Formula, Space group, System, Theory, Remark, Result
amorphous Al₂O₃ with 7.2 OH/nm², -, "full inhibitor layer of CF3COOH (bound by CF3COOH + OH* → C2O2F3* + H2O), 1.11 nm² surface unit cell, packing density 3.6 molecules/nm²", r2SCAN+rVV10, one patch of a glass that a learned potential made; the slab has a lower form, highest occupied level of the slab (relative to vacuum) -8.15 eV; lowest unoccupied level of the slab (relative to vacuum) -3.46 eV
H₃PO₄ attack on GeH(GeH₃)₂–OH (molecular model of germanium) in water with cleavage of the Ge–O bond, -, "3 additional explicit water molecules, 1 M etchant, associative mechanism", ωB97M-V/SMD//B3LYP-D4, this method missed its lab check, "Gibbs energy of the reactant complex relative to the separated reactants (25 °C) 13.9 kJ/mol; Gibbs energy of the intermediate relative to the separated reactants (adduct, 25 °C) 5.5 kJ/mol; Gibbs energy of the product complex relative to the separated reactants (25 °C) -5.5 kJ/mol"
5-layer stack of BN in Ab Bc Ab Ba Cb stacking, -, "bottom-up stacking notation, uppercase anions", rev-vdW-DF2, not checked against measurements, valence band maximum relative to the vacuum above -6.038 eV; conduction band minimum relative to the vacuum above -1.926 eV
two-atom system of uncharged Sr and Pt in free space, -, "pair energy minus the sum of the isolated-atom energies, lowest state found", scalar-relativistic ωB97M-V, "not checked against measurements; lacks spin-orbit coupling, which matters here", interaction energy (1.8 Å apart) 2.818 eV; interaction energy (2 Å apart) -0.984 eV; interaction energy (2.2 Å apart) -2.430 eV
one added water molecule (whole or as two hydroxyls) in amorphous In-Zn oxide (In:Zn = 2:1), -, "at a site beside a void where it rests at charge 0 as two hydroxyls, with O bonded to Zn at 1.94 Å, In at 2.18 Å, Zn at 2.23 Å, and O bonded to Zn at 2.20 Å, In at 2.20 Å, In at 2.21 Å", HISS, "a learned potential made the glass; not checked against measurements, and a related check on crystals missed; one site in one model", energy as two hydroxyls less that as the whole molecule -0.56 eV
oxidation of the In–N bond in the InN cluster model In(OH)₂(H₂O)-NH₂ by Br₂ in aqueous solution, -, "stepwise oxidation mechanism, 3 additional explicit waters, etchant concentration 1 mol/L", LC-ωPBE-D3(BJ)/SMD//B3LYP-D4, "this method missed its lab check; rough, as its top isn't a saddle; the metal has fewer neighbors than in many solids, so may react far more easily than its film; the metal may hold too few waters; ωB97M-V's barriers on metals are below measured ones", "Gibbs energy barrier at 25 °C (largest rise from the reactants or any minimum reached first) 69.8 kJ/mol; log10 of the Eyring rate per bond in s⁻¹ (25 °C, 1 mol/L of etchant) 0.6"
amorphous InGaZnO₄ quenched at 3 K/ps, -, "random O atom, without defects", LAK with a full core hole on r2SCAN geometries, such values missed their lab check; a learned potential made the glass, "onset of the O K-edge absorption (where the cross-section reaches 0.25 Mb, with 1 eV broadening, calibrated to ZnO's measured peak, mean over 32 sites) 532.19 eV; onset of the O K-edge absorption (where the cross-section reaches 0.25 Mb, with 1 eV broadening, calibrated to ZnO's measured peak, lowest of 32 sites) 530.91 eV; onset of the O K-edge absorption (where the cross-section reaches 0.25 Mb, with 1 eV broadening, calibrated to ZnO's measured peak, highest of 32 sites) 533.47 eV; scatter (1σ) of the onset of the O K-edge absorption (over 32 sites) 0.49 eV; onset of the O K-edge absorption (where the cross-section reaches 0.25 Mb, with 1 eV broadening, calibrated to ZnO's measured peak, mean over the 6 sites where it's bonded to 2 Ga and 1 Zn) 532.61 eV; onset of the O K-edge absorption (where the cross-section reaches 0.25 Mb, with 1 eV broadening, calibrated to ZnO's measured peak, mean over the 3 sites where it's bonded to 1 Ga and 2 Zn) 532.21 eV"
the aqueous cleavage of the Ge-Si bond of Ge(GeH3)2(OH)-SiH3 (a cluster model of SiGe) by F⁻, -, "3 further explicit waters, etchant at 1 mol/L, direct path with no adduct", B3LYP-D4/C-PCM, this method missed its lab check; ωB97M-V's barriers for Ge and SiGe are far above those from measured etch rates, Gibbs energy rise at 25 °C (between the two points that set ωB97M-V's barrier) 146.5 kJ/mol
"aqueous SiH₂(NH₂)-NHSiH₃ + H2O reaction (Si–N cleavage, cluster model of hydrogen-rich nitride or polysilazane)", -, "pure water, 3 explicit water molecules added, via the associative pathway", ωB97M-V/SMD//B3LYP-D4, this method missed its lab check; ωB97M-V's Si-N barriers are far below those from measured etch rates, gas-phase electronic part of the Gibbs energy barrier at 25 °C 40.4 kJ/mol; continuum solvation part of the Gibbs energy barrier at 25 °C -7.8 kJ/mol; zero-point part of the Gibbs energy barrier at 25 °C 5.6 kJ/mol; thermal enthalpy part of the Gibbs energy barrier at 25 °C -2.4 kJ/mol; entropic (-TΔS) part of the Gibbs energy barrier at 25 °C 46.9 kJ/mol
CaHg₂, P6/mmm, r2SCAN-optimized geometry, r2SCAN+SOC + Boltzmann transport with a constant mean free path, the same calculation in r2SCAN missed its lab check, apparent carrier density from the size of the mean Hall coefficient at 295 K 1.78 ×10²² cm⁻³; Hall mobility at 295 K per nm of mean free path 2.05 cm²/(V s)
4H-SiC, -, "Nb_C, at the 2a Wyckoff position with 4 Si nearest neighbours, average distance 1.89 Å", r2SCAN meta-GGA, -, "distance from the Nb atom to its nearest neighbour, C (charge +2) 2.29 Å; displacement of the Nb atom from the lattice site (charge +2) 0.96 Å; distance from the Nb atom to its nearest neighbour, C (charge +1) 2.29 Å; displacement of the Nb atom from the lattice site (charge +1) 0.97 Å; distance from the Nb atom to its nearest neighbour, Si (charge 0) 2.25 Å; displacement of the Nb atom from the lattice site (charge 0) 0.99 Å"
monoclinic ZrO2, P21/c, "Hf on Zr's site next to interstitial H, charge +1, C1 symmetry", RPBE at r2SCAN's lattice, -, bond length H-O (at the defect) 0.983 Å; distance H···O (to the nearest acceptor that the defect's H faces) 1.961 Å